- interstitial H in non-crystalline InGaZnO4, model 4 (168 atoms/cell), Fermi level at EC, reservoir ½H2: DFT-r2SCAN (remark: a learned potential made the glass; not checked against measurements; the trap may ionise in a larger cell; includes a lasting rearrangement of the glass) E_form at the most stable site (OH beside 2 trapped e⁻, q = -1) 0.34 eV